Simulation summary

Compound	Space group	Method	Wavenumber of the lowest-lying optical phonon at the Brillouin zone centre (negative if imaginary) [1/cm]
SnSiGe2	P-4m2, no. 115	PET-MAD-S 1.6 (machine-learned potential)	74.99